DFT results

the reaction CH3CH2CHC* → CH3CHCHC* + H* on Al/Cu-terminated θ-CuAl2(101) by optB88-vdW//rev-vdW-DF2 (remark: not checked against measurements) => reaction energy at infinite separation of the adsorbed species 0.35 eV
diamond-cubic Ge (Fd-3m), B on Ge's site next to a vacancy of Ge, net spin 1 μB at charge -2 and 0 μB at charge -3 by HISS (remark: the pair isn't bound at some charges; such values missed their lab check) => photoluminescence linewidth at 0 K for recombination of a valence-band hole with the defect in charge state -3 0.06 eV